Calculated properties

Crystal; Symmetry; System; lab value; Method; Remark; Result
Ag2Pt6B; Fm-3m; -; -; r²SCAN; doubtful; electronic density of states near the Fermi level (within about 0.2 eV) 0.817 states/eV per atom
TiRu2CN2; I4/mmm; -; -; GGA-PBEsol; -; electronic density of states near the Fermi level (within about 0.2 eV) 1.043 states/eV per atom
AgZnBi; C2/m; -; -; r²SCAN+SOC; -; electronic density of states near the Fermi level (within about 0.2 eV) 0.279 states/eV per atom
GaFeSi; F-43m; in the unit cell of FeGaGe; -; rSCAN; doubtful: the cells may be in different spin or electronic states, so their differences needn't come from the stated change; "electronic density of states near the Fermi level (within about 0.2 eV) 0.437 states/eV per atom; Fermi-surface average of v_F 6.731 10⁵ m/s"
GaCoMn2; F-43m; -; -; LAK; -; "electronic density of states near the Fermi level (within about 0.2 eV) 0.440 states/eV per atom; Fermi-surface average of v_F 4.358 10⁵ m/s; spin polarization near the Fermi level -11.94 %; max. atomic spin moment m_s 3.649 μ_B"
Al; I4/mmm; -; -; r²SCAN; -; electronic density of states near the Fermi level (within about 0.2 eV) 0.402 states/eV per atom
Sn2NbS2Se4; P3m1; -; -; rVV10; -; electronic density of states near the Fermi level (within about 0.2 eV) 0.359 states/eV per atom
Rh2YCa; Fm-3m; -; -; rMS-RPBEl; -; "electronic density of states near the Fermi level (within about 0.2 eV) 0.376 states/eV per atom; Fermi-surface average of v_F 7.846 10⁵ m/s"
CuSr2O3; Immm; -; -; r²SCAN; -; "electronic density of states near the Fermi level (within about 0.2 eV) 0.116 states/eV per atom; Hill-averaged shear modulus G_H 60.77 GPa; modulus of elasticity (Hill average) 153.5 GPa; polycrystalline Poisson's ratio ν (Hill average) 0.263; aggregate compressional wave velocity V_P 5.885 km/s; transverse wave speed c_T in a polycrystalline solid 3.337 km/s"
BiAlS2; P2/c; -; -; optB86b-vdW; -; electronic density of states near the Fermi level (within about 0.2 eV) 0.116 states/eV per atom
RuRhZnSn; F-43m; -; -; HSEsol; -; "electronic density of states near the Fermi level (within about 0.2 eV) 0.221 states/eV per atom; Fermi-surface average of v_F 10.07 10⁵ m/s"
MoAu3; Pmmn; -; -; PBEsol+SOC; -; "electronic density of states near the Fermi level (within about 0.2 eV) 1.017 states/eV per atom; max. atomic spin moment m_s 0.630 μ_B; maximum on-site orbital magnetic moment (absolute value) 0.004 μ_B"
W2VCN2; Amm2; in the unit cell of NbW2CN2; -; GGA-PBEsol; -; "electronic density of states near the Fermi level (within about 0.2 eV) 0.391 states/eV per atom; intraband plasma frequency ω_p (isotropic average) 4.053 eV; ⟨ρλ⟩ (orientational average) 12.47 10⁻¹⁶ Ω m²"
L12 GaFe3; Pm-3m; +4.5% shear, axes [001] and [110]; unstrained GaFe3 (Fm-3m): ordered moment = 2.18 μB (for Fe, 298 K, site D); r²SCAN+rVV10; -; "electronic density of states near the Fermi level (within about 0.2 eV) 0.408 states/eV per atom; Fermi-surface average of v_F 3.470 10⁵ m/s; spin polarization near the Fermi level -44.53 %; max. atomic spin moment m_s 2.550 μ_B; E(ε) − E(0) 10.28 meV/atom; stress in shear 6.105 GPa"
Mo2Si3C5; R3m; +1% biaxial strain in the (0001) plane; -; SOGGA; -; "electronic density of states near the Fermi level (within about 0.2 eV) 0.351 states/eV per atom; E(ε) − E(0) 3.059 meV/atom; mean in-plane normal stress in the tension-positive convention 4.307 GPa"
AgAuMg6; I4/mmm; -; -; BLYP; -; electronic density of states near the Fermi level (within about 0.2 eV) 0.321 states/eV per atom